Calculations on SrIn2S4 in No. 97 with GGA-PBEsol yield a median optical transition energy E_med of 5.424 eV. Calculations on V2Al3 in No. 12 with optPBE-vdW (remark: doubtful: the average over energy may be far from the value at the Fermi level itself, and can even change the other way) yield a DOS within ~0.4 eV of EF of 0.503 states/eV per atom. With GGA-PBEsol, we obtain for neutral O_i in Cu2In in No. 63 (36-atom cell, Cu-rich) a defect formation energy of -0.91 eV. Calculations on the (001) surface of BaLa2SnO6 in P21/c (4.4 Å film) with HSE06 yield a calculated minimum direct band gap of 3.156 eV. With HISS, we obtain for the (110) surface of Ti2Nb2CN3 in P4/mmm (4.3 Å film) (remark: doubtful: it includes the strain energy of another functional's geometry) a surface formation energy of 1.56 J/m^2. With rVV10, we obtain for a sheet of In2SSe2 in C2/m (1 layer) an EA of 4.90 eV. With GGA-PBEsol, we obtain for Sr2LiPd4Sb3 in No. 115 a cell volume per atom of 21.8 Å^3/atom. With rVV10, we obtain for neutral Hf_V in HfVS4 in No. 164 (36-atom cell) (remark: doubtful) a spin polarisation near the Fermi level of 81.25 %. Calculations on the (100) face of LaRhGeO in No. 129 (10.3 Å film) with PBEsol+DMFT yield a calculated band gap of 0.00 eV. With GGA-PBEsol, we obtain for Pt_Co in ThCoSb in No. 216 (1 in 8) a calculated widest band gap in the vicinity of the Fermi level of 0.567 eV and a calculated electronic gap between occupied and empty levels of 0.000 eV. With GGA-PBEsol, we obtain for the (110) face of L21 GdPd2In (4.8 Å film) a ⟨dNN⟩ of 2.732 Å, a slab thickness between the outermost nuclei of 2.715 Å and a minimum nearest-neighbour distance of 2.714 Å. Calculations on YAu3Ga2 in No. 12 with r2SCAN+SOC yield a calculated band gap of 0.00 eV. With BLYP+SOC, we obtain for the (100) surface of CrFe2Rh in I4/mmm (3.6 Å film) a WF of 4.27 eV. With GGA-PBEsol, we obtain for neutral V_O (site 3 of 3) in Mn4SnO8 in No. 12 (26-atom cell) (remark: not the ground state) a total magnetization of the cell of 32 μ_B and a largest single-site spin moment (m_max) of 3.592 μ_B. Calculations on Sb substituting for P (8-fold site) in MgY2Rh4P3 in C222 (1 in 9) with r²SCAN yield an energy of substitution of 0.40 eV. Calculations on the (11-20) face of In3GaPAs3 in No. 156 (4.2 Å film) with PBEsol+D3(BJ) (remark: doubtful: it includes the strain energy of another functional's geometry) yield a surface formation energy of 0.71 J/m^2. Calculations on Sn_In (next to 1 As and 3 Sb) in In2Al4AsSb5 in No. 1 (1 in 4) with r²SCAN yield an energy of substitution of 1.10 eV. With r²SCAN, we obtain for La3Pd2Ge4 in No. 12 a cell volume per atom of 23.3 Å^3/atom. With r²SCAN, we obtain for neutral P_Ru in YbRu2P2 in No. 139 (25-atom cell, from the pure elements) (remark: doubtful) a defect formation energy of 3.40 eV. Calculations on Mn2CoZn in No. 216 with LDA (remark: doubtful: it includes the strain energy of another functional's geometry) yield a ΔHf of 0.16 eV/atom. Calculations on kotulskite (PdTe) in P63/mmc with MS0 (remark: doubtful) yield a DOS within ~0.4 eV of EF of 0.427 states/eV per atom. With r²SCAN, we obtain for neutral V_Al (next to 8 Ag and 4 Al) in Ag4CuAl3 in No. 10 (32-atom cell) a DOS within ~0.4 eV of EF of 0.264 states/eV per atom. Calculations on CaBiO3 in R-3 with r²SCAN yield a stiffness matrix element C44 of 56.88 GPa, a VRH Poisson's ratio of 0.291, a polycrystalline P-wave velocity of 5.390 km s⁻¹, a polycrystalline transverse sound velocity of 2.925 km s⁻¹ and an elastic Debye temperature θD of 393.1 K. Calculations on a (101)-oriented slab of La2PdGa10 (about 13 Å thick (on the ordered crystal's own axes), with In for the outermost Ga) with HSE06 yield a calculated band gap of 0.00 eV.